r2SCAN molecular dynamics predicts that the recoil ejection of Mo from the surface of Mo(110), with half a layer of O in threefold hollows (2×1) (kick along the outward normal to the Mo atom, which has 10 Mo-Mo and 1 Mo-O bonds to the surface and lies 1.20 Å below the highest atom, 1.12 nm² cell at 0 K, one trajectory after a recoil of 9.246 eV) has a Mo height change z(122.28 fs) − z(0) of 3.50 angstrom, a Mo height change z(161.28 fs) − z(0) of 4.04 angstrom, a Mo height change z(206.28 fs) − z(0) of 4.53 angstrom and a Mo height change z(260.28 fs) − z(0) of 5.02 angstrom.